DFT results

Compound, Space group, Case, Theory, Remark, Result
TiTaRu2, Fm-3m, -, DFT-r2SCAN, -, net magnetic moment 0.00 μB per atom
LiNi16IrO18, P312, -, r2SCAN+U, -, largest atomic moment 1.67 μB; magnetisation 0.14 T; lead of parallel spins over the best other order -94 meV per magnetic atom
CuSi2O5, Pnma, -, r2SCAN+U+rVV10, -, bulk modulus 72 GPa
Lu3SeS (001), P4/nmm, -, r2SCAN+D4, -, surface energy 0.38 J/m²
Pd3Se (112), Cmcm, -, DFT-r2SCAN, -, adsorption energy of H by r2SCAN -0.38 eV
Ti4Mo2Tc3, P-3m1, -, DFT-r2SCAN, -, shear modulus 86 GPa; Young's modulus 227 GPa
orthorhombic cesium lead bromide (121), -, -, r2SCAN+rVV10, perhaps lowered by a distortion, surface energy 0.23 J/m²
LiAl2AsS2, I-4m2, Ge-on-As substitution, "the study of a defect (r2SCAN+rVV10, against HSE06's band edges)", -, "defect's formation energy in mid-gap, under the growth that favours it 1.06 eV"